| crystal | system | functional | remark | result |
|---|---|---|---|---|
| AlH* + * → Al* + H* on Mo(110), with * a surface site | - | optB88-vdW//rev-vdW-DF2 | this method puts whole depositions too far uphill | reaction energy for separately adsorbed reactants and products -0.37 eV |
| CH3NH* → CH3* + NH* on Ru(10-11) | - | RPBE//rev-vdW-DF2 | not checked against measurements | reaction energy for separately adsorbed reactants and products -0.69 eV |
| the reaction CH3NC(CH3)O* + O* → CH3C(O)NCH2* + OH* on Rh(111) | - | optB88-vdW//rev-vdW-DF2 | not checked against measurements | reaction energy for separately adsorbed reactants and products 0.19 eV |
| the reaction Ti(CH3C(CH3)O)* → Ti* + CH3C(CH3)O* on Al-terminated Al3Ti(110) | - | optB88-vdW//rev-vdW-DF2 | this method puts whole depositions too far uphill | reaction energy for separately adsorbed reactants and products 0.99 eV |
| clean (001) surface of silicon with 2×1 periodicity | reaction SnCl4(g) → SnCl3* + Cl* (dissociative adsorption; the two halves go to the two atoms of one dimer) at whichever two nearby dimer atoms give the lowest path (bare Si and bare Si), 2.36 nm² cell | HSE06-D3(BJ)//r2SCAN+rVV10 | not checked against measurements | E_rxn (product vs. separated reactants) -3.79 eV |
| clean (111) surface of copper | reaction Ru(EtCp)2 → C14H17Ru* + H* (by C-H scission; Ru(EtCp)2 = bis(ethylcyclopentadienyl)ruthenium) at a full inhibitor layer of trichloro(propyl)silane (bound by Si(nPr)Cl3 → SiC3H7Cl2* + Cl*; 2.0 per nm²), 1.48 nm² cell | rev-vdW-DF2//r2SCAN+rVV10 | not checked against measurements; the inhibitors move aside, over an unknown barrier | E(adsorbed products) − E(separated reactants) 0.56 eV |
| amorphous HfO2 with 6.7 OH per nm² | reaction RuCpEt(CO)2 → Ru(C5H5)(CO)2* + Et* (RuCpEt(CO)2 = dicarbonyl(cyclopentadienyl)(ethyl)ruthenium), 1.19 nm² cell | rev-vdW-DF2//r2SCAN+rVV10 | not checked against measurements; one patch of a glass that a learned potential made | E(adsorbed products) − E(separated reactants) 0.61 eV |
| BHBr2* → BHBr* + Br* on W(110) | - | r2SCAN+rVV10//rev-vdW-DF2 | not checked against measurements | reaction energy for separately adsorbed reactants and products -1.25 eV |
| the reaction SiIOCH(CH2N(CH3)2)(CH3)* → SiOCH(CH2N(CH3)2)(CH3)* + I* on Ni-terminated δ-Ni2Si(100) (axes b < a < c) | - | r2SCAN+rVV10//rev-vdW-DF2 | not checked against measurements | reaction energy for separately adsorbed reactants and products -0.68 eV |
| the reaction CCHCHCHC* → CHCHCHC* + C* on Si-terminated hexagonal MoSi2(10-11) | - | r2SCAN+rVV10//rev-vdW-DF2 | not checked against measurements | reaction energy for separately adsorbed reactants and products 0.02 eV |
| clean Si(001)-2×1 | reaction H2O(g) → OH* + H* (dissociative adsorption) at the two atoms of one dimer (bare Ge and bare Ge), 2.36 nm² cell | HSE06-D3(BJ)//r2SCAN+rVV10 | not checked against measurements | E_rxn (product vs. separated reactants) -1.16 eV |
| a-SiO2 with a Si-CH3 coverage of 4.1 nm⁻² | reaction Hf(MeCp)2Me(OMe) → Hf(MeCp)2(OMe)* + Me* (opening one of the surface's Si-O bonds; Hf(MeCp)2Me(OMe) = methoxo(methyl)bis(methylcyclopentadienyl)hafnium), 1.45 nm² cell | ωB97M-V//r2SCAN+rVV10 | not checked against measurements; may include the release of crowding strain; one patch of a glass that a learned potential made; the slab may have a lower form | reaction energy to the adsorbed products relative to the separated reactants (annealed surface) -1.12 eV |